Within r2SCAN+rVV10, the reaction O-Sn(NMe2)(OH)2* + H2O → O-Sn(OH)3* + HNMe2 (co-reactant's ligand exchange; following O-H* + Sn(NMe2)4 → O-Sn(NMe2)3* + HNMe2 and then O-Sn(NMe2)3* + H2O → O-Sn(NMe2)2(OH)* + HNMe2 and then O-Sn(NMe2)2(OH)* + H2O → O-Sn(NMe2)(OH)2* + HNMe2; the grafted Sn is bonded to one O of the surface) on α-cristobalite SiO2(101) with 4.9 single silanols per nm² (1.63 nm² cell) is found to have a TS bond length of the new H-N bond of 1.37 Å, a TS bond length of the new Sn-O bond of 2.22 Å, a TS bond length of the scissile O-H bond of 1.17 Å, a TS bond length of the scissile Sn-N bond of 2.12 Å and an imaginary wavenumber of the transition state (lower limit) of 940 1/cm.